Simulation summary

## NaCrF6 [Fm-3m], Ca substituting for Na, 1 in 4
BLYP results
spin polarisation in the vicinity of the Fermi level: 99.90 %
total magnetization of the cell: 5 μB
largest local spin magnetic moment μ_spin: 1.225 μB